Computed values

Calculations on the band of the antisymmetric C-H stretch of CH3 bonded to C (2 modes per cell) at the reacting site after the step O-H* + SiMe3(OEt) → O-SiMe2(OEt)* + CH4 on α-cristobalite SiO2(101) slab bearing 4.9 single silanols (≡Si-OH) per square nanometer of surface (cell area 1.6 nm²) with rev-vdW-DF2 (remark: the product may have lower forms) yield an avg. bond length (stretching bonds) of 1.101 Å.
With HSE06 on r2SCAN geometries, we obtain for the O atom (of those within 4 Å) whose 1s level changes most at interstitial H (charge -1) in amorphous In-Ga-Zn oxide (In:Ga:Zn = 1:3:6) (remark: such values missed their lab check; a learned potential made the glass; some sites include a lasting rearrangement of the glass; most sites probably have a lower form) a mean abs(C_Q) of ¹⁷O over 32 sites of 3.95 MHz, a smallest magnitude of C_Q = e²qQ/h for ¹⁷O among 32 sites of 1.29 MHz, an unsigned ¹⁷O QCC (C_Q), max. over 32 sites of 5.95 MHz, a standard deviation (1σ) of the magnitude of the ¹⁷O quadrupolar coupling constant C_Q over 32 sites of 1.24 MHz, an unsigned ¹⁷O QCC (C_Q), avg. of the 5 O(2 Ga, 1 Zn) sites of 4.88 MHz and an unsigned ¹⁷O QCC (C_Q), avg. of the 9 O(1 Ga, 2 Zn) sites of 4.73 MHz.
Calculations on the etch step *Ru + *O → RuO(g) (the Ru is an adatom, and takes O from the terrace) on Ru(10-10) + 1.1 O nm⁻² (terrace) (0.92 nm² surface cell) with r2SCAN+rVV10 (remark: not checked against measurements; its electronic state is in doubt; r2SCAN+rVV10's magnetism here may be an artefact; the open-shell product is less sure) yield an overall reaction energy to the desorbed products of 6.18 eV.
With HSE06-D3(BJ)//r2SCAN+rVV10, we obtain for the etch step *Ga + *OH + HBr(g) → *Ga-Br + H2O(g) (HBr turning OH into H2O; once the site has reacted with 1 HBr) on clean β-Ga2O3(010) surface (1.37 nm² surface cell) (remark: not checked against measurements; the surface is metastable, as it has a lower form) an adsorption energy E_ads before reaction (negative = exothermic) of -0.71 eV, a ΔE (separated reactants → separated products) of -0.25 eV and a ΔE (separated reactants → adsorbed products) of -1.50 eV.
Calculations on a Ga atom (bonded to 4 O; 2.65 Å from the defect) at interstitial H (charge -1; as a hydroxyl; nearest metals Ga at 2.3 Å, Ga at 2.5 Å, Ga at 2.5 Å, Ga at 2.6 Å and In at 3.0 Å) in amorphous In-Ga-O with In:Ga = 1:2 with r²SCAN (remark: such values missed their lab check; a learned potential made the glass; metals trap two of the electrons, and in HSE06 such forms are almost never as stable as charge +1; includes a lasting rearrangement of the glass; the sign means little, as η is near 1) yield a ⁷¹Ga C_Q of -24.6 MHz and an EFG asymmetry parameter η of 0.95.
Calculations on Si–N bond cleavage in the silicon nitride cluster model Si(NH2)F2-NHSiH3 by two HF molecules in aqueous solution (1 M pre-complexed etchant, +3 explicit H2O, associative route) with PBE0-D3(BJ)/SMD//B3LYP-D4 (remark: this method missed its lab check) yield a ΔG_PC relative to isolated reactants (T = 25 °C) of -107.8 kJ/mol.
Calculations on the dissociation of adsorbed CH3OH to adsorbed CH3 and OH on the Mo(110) surface with CO preadsorbed at a coverage of 7.1 nm⁻² (surface cell area 1.12 nm²) with RPBE//rev-vdW-DF2 (remark: a lower path, on which other bonds change too, may exist) yield an activation energy (E_a) relative to the adsorbed reactant state of 1.42 eV, a reverse activation energy relative to the separately adsorbed products of 2.65 eV and a transition-state energy relative to that on the clean surface, both referenced to the gas phase of 0.10 eV.
Calculations on the Co_Si defect in 4H-silicon carbide (4H polytype, charge +1, on the Si site with 4 C at 1.89 to 1.90 Å, atom: Co with 4 C at 1.88 to 1.90 Å, part of the defect) with r2SCAN ΔSCF (remark: such values missed their lab check, which had only other elements) yield a Co 2p core-level shift with respect to the cobalt interstitial in the -1 charge state of 4.29 eV, a Co 2p initial-state CLS vs. Co_i (q = -1) of 4.29 eV and a final-state component of the Co 2p CLS (vs. Co_i with q = -1) of 0.00 eV.
Calculations on a Ruddlesden-Popper Sr5Ti4O13 supercell (2 f.u.) containing 1 Al and 1 Nb on the Ti sublattice (most stable of the configurations tested, unstressed, C2 space group) with r2SCAN+rVV10 (remark: not checked against measurements) yield an effective number of neighbours coordinating titanium of 6, a largest Ti displacement magnitude u_max from ideal positions of 0.11 Å, a mean niobium–ligand distance of 1.976 Å, a shortest nearest-neighbour bond length at Nb sites of 1.967 Å, an effective number of neighbours coordinating niobium of 6 and a largest Nb displacement magnitude u_max from ideal positions of 0.01 Å.
Calculations on the aqueous cleavage of the Si-O bond of Si(OH)3-OC2H5 (a cluster model of deposited SiO2) by water (helped by H3PO4) (3 additional explicit water molecules, 1 M etchant, associative mechanism) with LC-ωPBE-D3(BJ)/SMD//B3LYP-D4 (remark: this method missed its lab check; the change with temperature is unreliable) yield a log10(k_Eyring/s⁻¹) per bond at 80 °C with 1 mol/L etchant of 0.9 and a log10(k_Eyring/s⁻¹) per bond at 160 °C with 1 mol/L etchant of 1.0.
With HSE06 on r2SCAN geometries, we obtain for InSb (F-43m) with Mg on 6.25% of the In sites (9.0×10²⁰ cm⁻³) (periodic array of neutral dopants, at the undoped r2SCAN+rVV10 lattice, no spin-orbit coupling) (remark: this method missed its lab check) a shift of the absorption edge to higher energy of 0.713 eV, an optical m* for p-type carriers of 0.408 m0 and an unscreened Drude plasma energy of 1.75 eV.
With harmonic transition-state theory on RPBE//rev-vdW-DF2, we obtain for the reaction cod* + O* → cyclo[CH2CH2CHCHCH2CHCHCH]* + OH* on Pt(111) (cod: 1,5-cyclooctadiene) a common logarithm of the rate constant of the forward reaction in s⁻¹ per site, at 200 °C and unit coverages of 2.8, a common logarithm of the rate constant of the forward reaction in s⁻¹ per site, at 300 °C and unit coverages of 4.6, a common logarithm of the rate constant of the forward reaction in s⁻¹ per site, at 400 °C and unit coverages of 5.9 and a log10(k_rev/s⁻¹) at 300 °C, per site at unit coverages of 2.4.
With rev-vdW-DF2, we obtain for interstitial C beneath the Si-terminated (011) surface of MnP-type RhSi (lattice parameters ordered b < a < c, 1.3 atoms nm⁻² C, minimum-energy site at most 2.15 Å deep) (remark: this method missed its lab check on pure metals) an absorption energy (C referenced to gas-phase CH4 − 2 H2, negative = exothermic) of 3.85 eV and a relative energy (on-surface carbon taken as zero) of 1.02 eV.
With r²SCAN, we obtain for Tc on Mg's site in MgO (space group Fm-3m) (net spin 1 μB at charge 0 and 0 μB at charge -1) (remark: such values missed their lab check) a Franck–Condon shift d_FC in charge state 0, from the geometry of charge state -1 of 1.14 eV, an electron–phonon coupling strength (Huang–Rhys factor) in charge state 0, from the geometry of charge state -1 of 15, an effective vibrational energy ħΩ of the charge 0 state along the 0/-1 configuration coordinate of 72 meV, a Franck–Condon shift d_FC in charge state -1, from the geometry of charge state 0 of 1.17 eV, an electron–phonon coupling strength (Huang–Rhys factor) in charge state -1, from the geometry of charge state 0 of 15 and an effective vibrational energy ħΩ of the charge -1 state along the 0/-1 configuration coordinate of 71 meV.
Calculations on the ligand transfer F* + NbCl5 → Cl* + NbFCl4, which hands Cl to a top Hf atom (originally bonded to 5 F and 3 O) on fluorinated monoclinic HfO2(-111) surface at a F coverage of 18.3 nm⁻² (1.31 nm² surface cell) with HSE06-D3(BJ)//r2SCAN+rVV10 (remark: not checked against measurements; the starting site has a lower form; the surface is metastable, as it has a lower form) yield an energy of the deepest well located, relative to the separated reactants of -1.37 eV.
With optB86b-vdW on r2SCAN geometries, we obtain for vacancy-mediated migration of Pt in tungsten carbide (space group P-6m2) (on the C sublattice, in a pair with one C vacancy) (remark: not checked against measurements; the host rearranges differently round the pair and the lone vacancy) an E_b(solute–vacancy), with E_b > 0 for attraction of 1.14 eV.
Calculations on the V_C–Be_C pair in diamond (carbon) (charge -3, spin 1/2, about Cs symmetry, nucleus: C with 4 C at 1.49 to 1.55 Å, 1.49 Å from the atom with the most spin, mean of 2 alike) with r2SCAN on HSE06 geometries (remark: in a test radical the isotropic part was over 25% off the all-electron value) yield an isotropic ¹³C hyperfine coupling constant of -12.2 MHz and a b(¹³C) (where A∥ = a + 2b) of 0.79 MHz.
Calculations on the Sn_Hf defect in hafnium orthosilicate (space group I41/amd) (charge -1, spin 1/2, about D2d symmetry, nucleus: Hf with 8 O at 2.08 to 2.32 Å, 3.61 Å from the atom with the most spin, mean of 4 alike) with DD-PBE0 on HSE06 geometries (remark: this charge is never the stable one) yield a Voronoi spin population of the atom of 0.002 electrons.
With r2SCAN with semicore states, we obtain for an O atom (bonded to 2 In, 1 Ga and 1 Zn at 1.97 to 2.12 Å) in a-InGaZnO4 (cooling rate 3 K/ps) (undefected host, quenched structure no. 6) (remark: such values missed their lab check; a learned potential made the glass) a ¹⁷O C_Q of -1.83 MHz.
Calculations on CoCp(CO)2 adsorbed on bare β-Si3N4(0001) (coverage 0.67 per nm², intact) with HSE06-D3//r2SCAN+rVV10 (remark: not checked against measurements; the surface is metastable, as it has a lower form) yield an adsorption energy (negative if bound) of -6.70 eV.
With rev-vdW-DF2, we obtain for the surface reaction CH3C(CH2)(CH3)N(a) → CH3C(CH2)CH3(a) + N(a) on the Si termination of Mo3Si(110) in the presence of 14.8 preadsorbed Si atoms per nm² (surface cell area 1.35 nm²) (remark: the layer has a lower arrangement that the search missed; the surface itself rearranges; the layer rearranges into a lower form than its reference; the barrier may be too low, as DFT didn't follow the whole path) a TS C···N distance (bond cleavage) of 2.53 Å, a magnitude of the TS imaginary frequency with the slab atoms held fixed of 71 cm^-1, a net QTAIM charge on the adsorbate in the transition state of -2.36 e and a zero-point energy correction to the forward activation energy of -0.10 eV.
With HSE, we obtain for the Al_i defect in alpha-aluminum oxide (space group R-3c) (spin-polarized, total moment 1 μB at charge state 0 and 0 μB at charge state -1, not the lowest-energy structure but a metastable one at charge state -1) (remark: a lower electronic state was found; such barriers missed their lab check, and real ones can be far lower) a classical electron trapping barrier from configuration-coordinate potential energy curves, defect charge 0 before capture of 0.14 eV and an electron capture barrier from Marcus theory (initial charge state 0) of 0.11 eV.
With ωB97X-D3(BJ), we obtain for the formation of Ir(SiCl3)Cl2 from IrCl3 and SiCl2 via gas-phase insertion a length of the reacting Ir–Cl bond in the first reactant of 2.18 Å, a Mayer bond order of the reacting Ir-Cl bond in the first reactant of 1.14 and a Hirshfeld charge of Ir in the first reactant of 0.28 e.
With rev-vdW-DF2, we obtain for the cyclo-CH(SiCl3)CHCHCHCH adsorption structure on Ti5Si3(0001) with Si/Ti surface termination (remark: the program warned about an electronic state) a ZPE change on adsorption of -0.05 eV, a q_Bader(ads) of -1.23 e, a work function change upon adsorption at one adsorbate per 1.44 nm² of -0.22 eV and a highest harmonic vibrational frequency of the adsorbate of 3103 cm^-1.